Within r²SCAN, aluminum tantalate (AlTaO4) (space group Cmmm) is found to have a bulk modulus of 238 GPa.
Hf2TiNi2Rh2As4 (space group Pm) was studied in r²SCAN, where its bulk modulus equals 156 GPa.
Y4SbAs2Te (space group P2/m) was studied in r2SCAN+rVV10, where its bulk modulus equals 76 GPa.
Mo3PtGaN (space group P2_13) was studied in r²SCAN, where its bulk modulus equals 275 GPa.
Within r²SCAN, HoRu2Si2 (space group I4/mmm) is found to have a bulk modulus of 165 GPa.
Ti2GaC (space group R3m) was studied in r²SCAN, where its bulk modulus equals 148 GPa.
LaRhSbO (space group P4/nmm) was studied in r²SCAN, where its bulk modulus equals 87 GPa.
AgF3 (space group Pnma) was studied in r²SCAN, where its bulk modulus equals 15 GPa.
Within r2SCAN+rVV10, YSc2In3Se6 (space group C2/m) is found to have a bulk modulus of 46 GPa.
Within r²SCAN, MgZrZnSn (space group Pmmm) is found to have a bulk modulus of 86 GPa.
Within r²SCAN, AgPN2 (space group I-42d) is found to have a bulk modulus of 198 GPa.
Within r²SCAN, LaMgAgGa (space group F-43m) is found to have a bulk modulus of 61 GPa.
PdTe (space group R3m) was studied in r²SCAN, where its bulk modulus equals 89 GPa.
Within r²SCAN, Nb2Ni (space group I4/mcm) is found to have a bulk modulus of 203 GPa.
Within r²SCAN, SrCd2Ga2 (space group I4/mmm) is found to have a bulk modulus of 53 GPa.
Within r²SCAN, PbC4NH5S2 (space group P-1) is found to have a bulk modulus of 15 GPa.